DFT results

Compound  Symmetry  Case  Method  Remark  Result
trigonal Zn6S3Se2Te  P3m1  Li atom occupying a Zn lattice site (site 4 of 6), 1 in every 18 substituted  r²SCAN  doubtful  net spin magnetization integrated over the cell 0.250 μB; highest spin moment of any atom 0.069 μB
monoclinic Ca2LaSbO6 (0 0 1) surface  P2_1/c  8.2 Å slab  PBEsol+D3  doubtful: the cells may differ in a second way, such as a distortion that only some of them made, so their differences needn't come from the stated change  EA 1.2 eV
monoclinic Cd5ZnS6  Pm  -  optB86b-vdW  -  theoretical widest DOS gap near the Fermi level E_F 1.069 eV; theoretical energy of the lowest unoccupied state relative to the highest occupied state 1.069 eV
hexagonal Au2Bi3  P6_3/mmc  -  SG4  -  electronic density of states near the Fermi level (within about 0.4 eV) 0.393 states/eV per atom
LaCu2BiO2Se2  P4mm  S substituting for Se (site 2 of 2), 1 in 8  B3LYP  -  theoretical widest DOS gap near the Fermi level E_F 1.214 eV; theoretical energy of the lowest unoccupied state relative to the highest occupied state 1.214 eV
tetragonal NbMnAu2  P4/mmm  neutral Au vacancy, calculated in a cell of 32 atoms  r²SCAN  -  electronic density of states near the Fermi level (within about 0.4 eV) 0.582 states/eV per atom; net spin magnetization integrated over the cell 0.000 μB; highest spin moment of any atom 4.101 μB
monoclinic MgZnHg4Se6  Cm  -  r²SCAN  -  ΔH_mix relative to MgHg2Se3 (Imm2) and ZnHg2Se3 (Imm2) 1.020 meV atom⁻¹
orthorhombic Au8CdInSb6  Immm  -  PET-OMat-S (machine-learned potential)  -  compression modulus 70 GPa